LDA run on Ti at the Σ13 (510)[001] symmetric tilt grain boundary in fcc Cu, substituting for Cu, 1.02 solute atoms per nm² (remark: the functionals differ on the solute's moment) finished: titanium solute magnetic moment = 0.00 μB